DFT results

Calculations on La2NiZn in Amm2 ((001) biaxial strain, ε = +1.5%) with HSE06 hybrid DFT yield a volume per atom of 26.5 Å3/atom.
Calculations on 211 MAX phase V2AlC (-1.5% biaxial strain in (10-10), no Poisson relaxation) with HISS yield a calculated VBM–CBM gap of 0.00 eV. In experiments on unstrained V2AlC (MAX phase, P63/mmc), the band gap is 0 eV (a metal, no gap).